Calculated properties

r2SCAN meta-GGA predicts that a hydrogen–tellurium defect pair (H_i–Te_As) in zinc-blende AsGa (charge 0, atom: Te with 4 Ga at 2.64 to 3.20 Å, part of the defect) has a QTAIM atomic charge of Te in the ground state of -0.47 e.
r2SCAN+rVV10 gives NH2 on AlN(10-10) capped by one F per surface Al and one H per surface N (molecularly adsorbed at 1.08 per nm²) a substrate deformation energy E_def,sub of 0.06 eV, a molecular deformation energy on adsorption of 0.02 eV, an interaction energy of the deformed adsorbate and surface of -0.66 eV, a nonlocal dispersion contribution to the adsorption energy of -0.11 eV, a change in vibrational zero-point energy (ZPE) due to adsorption of 0.07 eV and a highest harmonic ν̃ of the adsorbate of 3493 cm^-1.
r2SCAN+rVV10 predicts that the band of the umbrella of CH3 bonded to two Rh (one mode per cell) at the reacting site before the step Me* + H* → CH4 (earlier: CH4 dissociates at a bond to H) on bare Rh(111) (1.0 nm² cell) (remark: such values missed their lab check in r2SCAN+rVV10) has a ν̃_harm of 1288 cm^-1 and a harmonic wavenumber with deuterium substituted for hydrogen of 963 cm^-1.
rev-vdW-DF2 gives H2O(ad) → OH(ad) + H(ad) on Cp/Ru(0001) (Cp precoverage 1.9 × 10¹⁴ cm⁻²) (surface cell area 1.59 nm²) (remark: not checked against measurements) a reaction energy for separately adsorbed reactants and products of -0.54 eV.
G0W0@ωB97X-D3(BJ)//ωB97X-D3(BJ) predicts that gaseous GeCl(OMe) (name: chloro(methoxo)germanium) (remark: not checked against measurements) has a binding energy of occupied level 8, counted from the highest, with levels of like energy grouped of 22.6 eV, a binding energy of occupied level 9, counted from the highest, with levels of like energy grouped of 24.5 eV and a binding energy of occupied level 10, counted from the highest, with levels of like energy grouped of 31.0 eV.
HSE06 on r2SCAN+rVV10 geometries predicts that Pca2₁ ZrO2 with 6.25% Eu on cation sites, compensated by vacancies on 1.56% of O sites (unstressed, one Zr30Eu2O63 SQS, uniform polarization inversion, SA-type oxygen displacement across the cation planes, Pbcm structure on the path) (remark: not checked against measurements) has a ferroelectric switching barrier of 177.4 meV per formula unit.
DFT-LDA gives wurtzite GaN with 8.33% Li and 16.7% Ti on the cation sublattice (relaxed lattice parameters and positions (zero stress), one Ga36Ti8Li4N48 SQS, no configurational averaging) (remark: the same calculation in r2SCAN+rVV10 missed its lab check) a high-frequency dielectric constant perpendicular to the c axis of 6.33 and a high-frequency dielectric constant parallel to the c axis of 6.56.
optB88-vdW//rev-vdW-DF2 gives AlH(CH3)2Cl adsorbed on Al/Cu-terminated θ-CuAl2(101) (remark: the same calculation in rev-vdW-DF2 missed its lab check; a bond is so stretched that an adsorbate may be little more than its pieces) an E_form using solid Al and CH4, HCl and H2 gases as references of -1.41 eV.
r2SCAN+rVV10 on r2SCAN geometries predicts that one impact of a neutral 50 eV Ar atom on reconstructed amorphous Al2O3 with F (perpendicular incidence, impact site 0.1 Å from the centre of the largest hollow among the top atoms, path missing Al (1.4 Å below the top) by 0.39 Å and O (0.9 Å below the top) by 1.55 Å, slab temperature 0 K, at the time of peak projectile force) (remark: not checked against measurements; one trajectory, not a mean; a learned potential made the glass) has a PE vs. resting slab + distant projectile of 25.20 eV.
DD-PBE0 on HSE06 geometries predicts that a sulfur atom occupying an oxygen lattice site in HfO4Zr (#7) (polar orthorhombic phase, Hf and Zr in alternate (001) planes, charge -1, spin 1/2, on the O site with 1 Hf and 2 Zr at a mean 2.11 Å, about C1 symmetry, nucleus: Zr with 7 O at 2.01 to 2.34 Å, 3.83 Å from the atom with the most spin) (remark: not checked against measurements) has a quadrupolar coupling constant of ⁹¹Zr of 31.6 MHz.
r2SCAN meta-GGA predicts that Be migration by the vacancy mechanism in RuTi (Pm-3m) (on Ti's site, paired with a vacancy of Ti) (remark: not checked against measurements; an upper bound; activation energies built on it missed their lab check) has an activation energy for migration in three dimensions of 2.74 eV and an energy of the highest solute–vacancy exchange transition state above the lowest-energy solute–vacancy pair of 1.34 eV.
ωB97M-V/SMD//B3LYP-D4 gives transition state 3 for aqueous-phase rupture of the Si–N bond by H3PO4 in a SiF3-NHSiF3 cluster representing silicon nitride (3 further explicit waters, etchant at 1 mol/L, associative path; at this point: H transfer) a Si(central)–N(leaving) Wiberg index of 0.52, an IAO partial charge of the central Si of 1.93 e and a partial charge on the leaving nitrogen from intrinsic atomic orbital analysis of -1.11 e.